compound  symmetry  functional  remark  energy of mixing from In3SbSe2 and In3SbS2 in the I4/mmm structure [meV/atom]
In3SbSeS  Cmcm  TM  doubtful: it includes the strain energy of another functional's geometry  0.193